The reaction O-[C3H9Si]* + Ir(acac)3 → O-Ir(acac)2* + [C3H9Si]acac (Ir(acac)3 = tris(acetylacetonato)iridium) at a full inhibitor layer of (dimethylamino)trimethylsilane (bound by SiMe3(NMe2) + H* → SiC3H9* + C2H7N; 2.8 per nm²), less one molecule per cell, on a-SiO2 with a surface OH coverage of 4.1 per nm² (1.45 nm² surface unit cell) was studied in r2SCAN+rVV10 (remark: not checked against measurements; one patch of a glass that a learned potential made; the slab has a lower form), where its ΔE_r for forming the adsorbed products from the non-interacting reactants equals 1.64 eV and its reaction energy from the separated reactants to the separated products equals 2.37 eV. CHNH(a) → CNH(a) + H(a) on the Cu(111) facet was studied in r2SCAN+rVV10//rev-vdW-DF2 (remark: not checked against measurements), where its reaction energy E_rxn, non-interacting separate adsorbates equals 0.12 eV.